[B2GP-PLYP-D3(BJ)//ωB97X-D3(BJ)] gas-phase dissociative electron attachment e⁻ + NbMe2 → NbMe⁻ + CH3 (remark: not checked against measurements; a ground state's spin is unsure; spin-contaminated): minimum energy thermochemically required for the reaction at 0 K = 2.23 eV
[B2GP-PLYP-D3(BJ)//ωB97X-D3(BJ)] gas-phase dissociative electron attachment e⁻ + ZrEtCl2 → ZrEtCl⁻ + Cl (remark: not checked against measurements; spin-contaminated): minimum energy thermochemically required for the reaction at 0 K = 4.65 eV
[PBE0-D3(BJ)//ωB97X-D3(BJ)] dissociative ionization of gaseous ZrF2Cl into ZrF2 + Cl⁺ + 2 e⁻ by electron impact (remark: not checked against measurements; a ground state's spin is unsure): minimum energy thermochemically required for the reaction at 0 K = 18.29 eV
[CCSD(T)//ωB97X-D3(BJ)] ion-pair production in the gas phase (e + WOCl3 → WOCl2⁺ + Cl⁻ + e) (remark: not checked against measurements; some of this molecule's thresholds have a large triples correction): minimum energy thermochemically required for the reaction at 0 K = 8.88 eV
[B2GP-PLYP-D3(BJ)//ωB97X-D3(BJ)] dissociative electron capture by gaseous CHI2 to give CI2 + H⁻ (remark: not checked against measurements): minimum energy thermochemically required for the reaction at 0 K = 3.34 eV
[PBE0-D3(BJ)//ωB97X-D3(BJ)] electron-induced dipolar dissociation of gaseous CH2FCH=CH2 into H⁻ and CH2FCCH2⁺, parent molecule: 3-fluoropropene (remark: not checked against measurements): minimum energy thermochemically required for the reaction at 0 K = 11.96 eV
[r2SCAN-D4//ωB97X-D3(BJ)] gas-phase dissociative electron attachment e⁻ + nPrOH → CH3CH2CHOH⁻ + H, parent molecule: 1-propanol (remark: not checked against measurements): minimum energy thermochemically required for the reaction at 0 K = 4.07 eV
[CCSD(T)//ωB97X-D3(BJ)] ion-pair production in the gas phase (e + SnClI3 → SnClI2⁺ + I⁻ + e) (remark: not checked against measurements): minimum energy thermochemically required for the reaction at 0 K = 7.27 eV
[B2GP-PLYP-D3(BJ)//ωB97X-D3(BJ)] the gas-phase dissociative electron attachment e⁻ + CF3NF2 → CF3⁻ + NF2, parent molecule: pentafluoromethylamine (remark: not checked against measurements): minimum energy thermochemically required for the reaction at 0 K = 0.88 eV
[PBE0-D3(BJ)//ωB97X-D3(BJ)] gas-phase dissociative electron attachment e⁻ + tmeda → (CH3)2NCHCH2N(CH3)2 + H⁻, parent molecule: tetramethylethylenediamine (remark: not checked against measurements): minimum energy thermochemically required for the reaction at 0 K = 3.01 eV
[r2SCAN-D4//ωB97X-D3(BJ)] ion-pair production in the gas phase (e + TeOBr → TeBr⁺ + O⁻ + e) (remark: not checked against measurements): minimum energy thermochemically required for the reaction at 0 K = 10.90 eV
[B2GP-PLYP-D3(BJ)//ωB97X-D3(BJ)] gas-phase dissociative electron attachment e⁻ + AlMe(NMe3) → Al(NMe3) + CH3⁻ (remark: not checked against measurements): minimum energy thermochemically required for the reaction at 0 K = 2.93 eV